Q: What does vdW-DF2 give for Rh2O3(II)-type Fe2O3 [Pbcn]?
A: The mean density of states in a window of roughly ±0.4 eV centred on E<sub>F</sub> is 1.255 states/eV per atom, the spin polarisation of the electronic states near the Fermi level is -22.27 % and the largest atomic spin magnetic moment is 3.487 Bohr magnetons.
As measured, Fe2O3 (hematite, R-3c) has an ordered moment of 4.9 μB (for Fe, bulk).

Task: estimate the LDA+SOC result for MnPd<sub>4</sub>CuGa<sub>2</sub> [P4/mmm] (at 6 GPa).
Answer: mean density of states in a window of roughly ±0.4 eV centred on E<sub>F</sub> 0.421 states/eV per atom, largest atomic spin magnetic moment 3.488 Bohr magnetons and magnitude of the largest atomic orbital magnetic moment 0.009 Bohr magnetons